Computed values

[FeCl(H<sub>2</sub>O)<sub>5</sub>]²⁺ + Cl⁻ = [FeCl<sub>2</sub>(H<sub>2</sub>O)<sub>4</sub>]⁺ + H<sub>2</sub>O in aqueous solution was studied in ωB97M-V/SMD//B3LYP-D4 with 12 explicit outer waters (remark: this method missed its lab check; the method's mean absolute error on like measurements is 1.8 log units), where its decadic logarithm of the complexation constant at 25 °C equals -2.7 and its Δ<sub>r</sub>G° at 25 °C equals 15.6 kJ mol⁻¹.
A Ga atom (with a share of the trapped electrons; neighbours O at 1.90, 1.94 and 1.99 Å; nearest metal Ga at 2.46 Å; 1.87 Å from the defect) at an O vacancy (charge 0; the missing O was bonded to 3 Ga; nearest metals Ga at 1.7 Å, Ga at 1.9 Å, Ga at 3.1 Å, Ga at 3.2 Å and Ga at 3.7 Å) in amorphous form of Ga<sub>2</sub>O<sub>3</sub> was studied in r²SCAN (remark: a learned potential made the glass; includes a lasting rearrangement of the glass), where its sphere-projected s population difference for the same atom (defective minus defect-free) equals 0.17.
Within HSE06 on r²SCAN geometries, an O atom (bonded to 1 In, 1 Ga and 2 Zn; 3.33 Å from the defect) at an O vacancy holding one H (charge +1; as H on metal; the missing O was bonded to 2 In and 1 Zn; nearest metals In at 1.9 Å, In at 2.0 Å, In at 3.2 Å, Zn at 3.4 Å and In at 3.4 Å) in reduced-density amorphous InGaZnO<sub>4</sub> (ρ = 5.53 g cm⁻³) (remark: such values missed their lab check; a learned potential made the glass; includes a lasting rearrangement of the glass) is found to have an oxygen-17 quadrupolar coupling C_Q of 2.78 MHz.
Within transition-state theory on r²SCAN+rVV10, Mo(CO)6 adsorbed on a full inhibitor layer of trimethylamine (bound by NMe3 → C3H8N* + ½ H2; 3.4 per nm²) on clean (110) facet of W (1.48 nm² slab cell, gas phase at 10 Pa) (remark: not checked against measurements; with estimated vibrations) is found to have a log10 of the equilibrium fractional coverage by the intact molecule at 250 °C, ignoring reactions of -8.6.
the dissociative (e,2e) reaction of gas-phase PbOF<sub>2</sub> leading to neutral PbOF and the F⁺ ion was studied in PBE0-D3(BJ)//ωB97X-D3(BJ) (remark: not checked against measurements), where its thermochemical threshold E<sub>th</sub>(0 K) equals 19.52 eV.
Within PBEsol, Zn/Zr co-substituted wurtzite AlN with cation-site fractions of 12.5% Zn and 12.5% Zr (unstressed, one Al<sub>36</sub>Zn<sub>6</sub>Zr<sub>6</sub>N<sub>48</sub> SQS, +P to −P along the lowest unconstrained path located, 48 f.u. switched) (remark: not checked against measurements) is found to have a switching barrier E<sub>b</sub> of 70.2 meV per formula unit.
the gas-phase reaction FeF3 → FeF2 + F was studied in r²SCAN-D4//PBE0-D3(BJ), where its bond dissociation enthalpy at 298 K equals 380.4 kJ mol⁻¹.
HfO<sub>2</sub> in the tetragonal P42/nmc structure with Y replacing 6.25% of the cations, charge-balanced by vacancies on 1.56% of the O sites (coherent with the (001) plane of the polar phase at 0% biaxial strain, in its own most stable orientation, one SQS supercell (Hf<sub>30</sub>Y<sub>2</sub>O<sub>63</sub>)) was studied in r²SCAN (remark: not checked against measurements; the tetragonal cell is distorted, and is tetragonal only on average), where its mean optical dielectric constant equals 4.63.
La-doped wurtzite Al<sub>0.75</sub>Sc<sub>0.25</sub>N with La on 8.33% of cation sites ((0001) film with ε<sub>xx</sub> = ε<sub>yy</sub> = 0% in the film plane, one Al<sub>32</sub>Sc<sub>12</sub>La<sub>4</sub>N<sub>48</sub> SQS supercell, all dipoles reversed together via the layered hexagonal structure) was studied in HSE06 on r²SCAN+rVV10 geometries (remark: not checked against measurements), where its switching barrier E<sub>b</sub> equals 338.0 meV per formula unit.
Within rev-vdW-DF2, the elementary reaction Ir(acac)3(ads) → Ir(acac)2(ads) + acac(ads) on the Ir(211) surface (acac: acetylacetonate) (remark: this method missed its lab check; DFT didn't follow the whole path) is found to have a barrier height from the adsorbed reactant to the transition state of 1.22 eV and a transition-state energy referenced to the vapor-phase reactant of -2.01 eV.
Within HSE06-D3(BJ)//r²SCAN+rVV10, the etch step F(g) → F (on the site's own Si), with the surface's Ge-Si (the named bond) parted (the first reaction of F• near the Si-Ge dimer bond of (*Ge)2(*GeF)SiF) on Si<sub>0.5</sub>Ge<sub>0.5</sub>(100)-(2×1), with one F on each dimer atom (reactant-state bonds at one Si centre: r(Si–F) = 1.59 Å, r(Si–Ge) = 2.38/2.39/2.46 Å, cell area = 1.22 nm²) (remark: not checked against measurements; one random arrangement of the alloy) is found to have a reaction energy from the separated reactants to the product of -4.19 eV.
Within transition-state theory on r²SCAN-D4//PBE0-D3(BJ), the gas-phase reaction Hf(NEt2)4 + H2O → Hf(NEt2)3(OH) + HNEt2 (remark: not checked against measurements; the reactants first form a complex; the barrier from the reactants' complex may be much higher) is found to have a log10(k′/s⁻¹), with k′ the pseudo-first-order rate constant at 100 Pa co-reactant and 200 °C of 4.9, a log10(k′/s⁻¹), with k′ the pseudo-first-order rate constant at 100 Pa co-reactant and 300 °C of 4.4 and a log10(k′/s⁻¹), with k′ the pseudo-first-order rate constant at 100 Pa co-reactant and 400 °C of 4.0.
Within B2GP-PLYP-D3(BJ)//ωB97X-D3(BJ), gaseous CF3SO3H (name: trifluoromethanesulfonic acid) is found to have an adiabatic IE of 11.45 eV.
A freestanding (111) thin film (t = 3.07 nm) of Al-Sc compound Al<sub>3</sub>Sc (No. 221) (thickness 13 ML, temperature 300 K, current direction [10-1], resolved by atomic-sphere weights) was studied in r²SCAN, where its proportion of the total ballistic conductance G<sub>bal</sub> on the Al and Sc atoms of plane 7 from the top equals 8.0 %.
La-substituted rutile TiO<sub>2</sub> (8-f.u. supercell, 2 La_Ti, 1 oxygen vacancy) (minimum-energy configuration among those examined, no residual stress, sp. gr. P1, rutile parent-cell axes (a ≤ b)) was studied in r²SCAN+rVV10 (remark: this method missed its lab check; the rutile cell is probably only metastable; the rutile cell is partly reconstructed; undoped rutile TiO2 comes out much too soft), where its frequency of the soft mode polarized along a equals 182 cm^-1, its soft-mode frequency (E ∥ b) equals 315 cm^-1, its c-axis soft-mode frequency equals 208 cm^-1, its soft-mode dielectric strength normalised to the sum over all polar phonons (E ∥ a) equals 0.14, its soft-mode share of the b-axis lattice permittivity equals 0.11 and its soft-mode fraction of the ionic dielectric constant along c equals 0.11.
Within PBEsol, anatase-type TiO<sub>2</sub> with Hf occupying 6 of the Ti sites in 8 formula units (SG C2/m, 1 SQS cell, unstressed) (remark: not checked against measurements) is found to have a softest optical mode frequency at Γ (24 atoms per cell, LO-TO splitting not included) of 36 cm^-1 and a highest Γ-point optical phonon frequency (24-atom cell, without LO-TO splitting) of 833 cm^-1.
Within r²SCAN, a substitutional nitrogen impurity (N_O) in amorphous In-Ga-Zn-O of composition In:Ga:Zn = 5:1:3 (O site, original bond lengths 1.85 Å (Ga), 1.94 Å (Zn), 1.95 Å (Zn)) (remark: a learned potential made the glass; not checked against measurements, and a related check on crystals missed; a single hole may be bound too weakly; one site in one model) is found to have a donor ionization energy (+/0) of 0.72 eV, a (0/-) defect level below the bottom of the conduction band of 0.46 eV, a (+/0) defect level above the top of the valence band of 0.46 eV and an acceptor ionization energy (0/-) of 0.73 eV.
Ba-doped m-ZrO<sub>2</sub> (P21/c), 3.12 cat% Ba, with 1.56% compensating O vacancies (coherent with the (001) plane of the polar phase at -3% biaxial strain, in its own most stable orientation, one SQS supercell (Zr<sub>31</sub>BaO<sub>63</sub>)) was studied in r²SCAN+rVV10, where its mean atomic charge of Ba from Bader analysis equals 1.52 e, its mean atomic charge of Zr from Bader analysis equals 2.67 e and its mean atomic charge of O from Bader analysis equals -1.34 e.
Substitutional Cr (Cr<sub>Si</sub>) in Si (charge -1, spin 3/2, about C3v symmetry, nucleus: Si with 3 Si at 2.32 Å and 1 Cr at 2.43 Å, 2.43 Å from the atom with the most spin) was studied in PBEsol on HSE06 geometries (remark: the isotropic part lacks core polarization), where its ²⁹Si Fermi contact term equals 30.4 MHz and its anisotropic ²⁹Si hyperfine constant b (A∥ = a + 2b) equals 0.97 MHz.
the transition state of the gas-phase abstraction Ru(C6H6)(chd) + NH2 → Ru(cyclo[CH2CHCHCHCHCH])(C6H6) + NH3 (doublet path; chd: 1,3-cyclohexadiene) was studied in ωB97X-D3(BJ), where its magnitude of the imaginary vibrational frequency equals 1366 cm^-1, its sum of Hirshfeld charges on the atoms of the first reactant equals 0.07 e and its net spin population on the first reactant fragment equals 0.42.
Within PBEsol ΔSCF on r²SCAN+rVV10 geometries, a surface O atom (bonded to 2 Zr, and to Hf of the adsorbate; 0.1 Å above the adsorbate-free surface's top heavy atom) beside intact adsorbed HfCl4 on pristine monoclinic ZrO<sub>2</sub>(-111) (adsorbate coverage of 0.75 per nm²) (remark: its lab check passed, but had no case like this; partly dissociated, with a bond stretched by over 18%) is found to have an O 1s core-electron binding energy (CEBE) from the adsorbate-free substrate's vacuum level on a scale anchored to one measured line of 535.47 eV and a ΔBE(O 1s) vs. the substrate peak of 0.13 eV.
Within HSE06, an N vacancy near the interface of Al2O3 on GaN(0001) (1.5 Å into the GaN from interface 1, the Ga face, (0001), of GaN against Al2O3, at a site bonded to 4 Ga) (remark: one site in one model; not converged with the cell's size; this method missed its lab check) is found to have an effective correlation energy U (negative for negative-U behavior), charge state -1 of 1.38 eV and an effective correlation energy U (negative for negative-U behavior), charge state -2 of -0.07 eV.
Within RPBE on r²SCAN geometries, the recoil ejection of O from the surface of fluorinated monoclinic HfO2(001), with 7.6 bridging F per nm² (kick along the outward normal to the O atom, which has 2 O-Hf bonds to the surface and lies 0.21 Å below the highest atom, 1.06 nm² cell at 0 K) (remark: not checked against measurements) is found to have an unrelaxed removal energy of neutral O (all atoms fixed) of 9.17 eV.
the reaction AlH2(Me-amd)* → AlH2* + Me-amd* on Al-terminated RuAl(100) (Me-amd: N,N'-dimethylacetamidinate) was studied in rev-vdW-DF2 (remark: this method puts whole depositions too far uphill), where its reaction energy at infinite separation of the adsorbed species equals -0.01 eV.